Simulation summary

HSE06 (partly with r2SCAN force constants) + T-matrix and Boltzmann transport predicts that Be on C's site in 3C-SiC (F-43m) (charge +4, Be relaxed off the site, like an interstitial beside a vacancy, no free-carrier scattering, 1e20 defects/cm³) (remark: the same calculation in r2SCAN missed its lab check on dopants that give free carriers; the defect's scattering is probably a little low; may not be converged in the phonon mesh; from a small supercell, whose images affect the defect strongly) has a κL (300 K, defect IFC perturbation only) of 231 W/m-K.
HSE06 (partly with r2SCAN force constants) + T-matrix and Boltzmann transport predicts that Al-site Pb (PbAl) in α-Al2O3 (direction-averaged, q = +1, n_def = 1e20 cm⁻³, carrier-phonon scattering not included) (remark: the same calculation in r2SCAN missed its lab check on dopants that give free carriers; the defect's scattering is probably a little low; may not be converged in the phonon mesh) has a κL (300 K, defect IFC perturbation only) of 32.8 W/m-K.
r2SCAN + T-matrix and Boltzmann transport gives Al-site Ti (TiAl) in AlN (+1 charge state, excluding phonon scattering by free carriers, isotropic average) (remark: this method missed its lab check on dopants that give free carriers; the defect's scattering is probably a little low) a 300 K lattice thermal conductivity at a defect density of 1E17 cm-3 of 344 W/m-K, a phonon thermal conductivity at 300 K and a defect density of 1 × 10¹⁸ cm⁻³ of 342 W/m-K, a lattice thermal conductivity κl (300 K, 1e19 defects/cm³) of 321 W/m-K, a lattice heat conductivity for 1 × 10²⁰ defects per cubic centimetre at 300 K of 227 W/m-K and a κL at 300 K with 1 × 10²¹ defects/cm³ of 97.1 W/m-K.
r2SCAN + T-matrix and Boltzmann transport predicts that a substitutional vanadium atom in C (Fd-3m, no. 227) (+1 charge state, V displaced from the lattice site on relaxation, without phonon–carrier scattering) (remark: this method missed its lab check on dopants that give free carriers) has a 300 K lattice thermal conductivity at a defect density of 1E17 cm-3 of 2320 W/m-K, a phonon thermal conductivity at 300 K and a defect density of 1 × 10¹⁸ cm⁻³ of 2150 W/m-K, a lattice thermal conductivity κl (300 K, 1e19 defects/cm³) of 1440 W/m-K and a lattice heat conductivity for 1 × 10²⁰ defects per cubic centimetre at 300 K of 565 W/m-K.
HSE06 (partly with r2SCAN force constants) + T-matrix and Boltzmann transport predicts that In-site vanadium in ZnInGaO4 (R3m, no. 160) (ordered cell, q = +2, no phonon-electron scattering, isotropic average) (remark: the same calculation in r2SCAN missed its lab check on dopants that give free carriers; the defect's scattering is probably a little low; the change in the bonds probably reaches beyond the atoms calculated; the real, disordered material conducts heat much less well) has a 300 K lattice thermal conductivity at a defect density of 1E17 cm-3 of 25.4 W/m-K, a phonon thermal conductivity at 300 K and a defect density of 1 × 10¹⁸ cm⁻³ of 25.2 W/m-K, a lattice thermal conductivity κl (300 K, 1e19 defects/cm³) of 24.0 W/m-K, a lattice heat conductivity for 1 × 10²⁰ defects per cubic centimetre at 300 K of 18.4 W/m-K and a κL at 300 K with 1 × 10²¹ defects/cm³ of 9.39 W/m-K.
r2SCAN + T-matrix and Boltzmann transport predicts that Ga-site Hf (HfGa) in GaAs (net charge +1 per defect, number density 1 x 10^20/cm^3, scattering by free charge carriers excluded) (remark: this method missed its lab check on dopants that give free carriers; the defect's scattering is probably a little low) has a lattice thermal conductivity κL at 300 K for a boundary mean free path of 20 nm of 5.34 W/m-K, a lattice thermal conductivity κL at 300 K for a boundary mean free path of 100 nm of 9.86 W/m-K and a lattice thermal conductivity κL at 300 K for a boundary mean free path of 1000 nm of 15.7 W/m-K.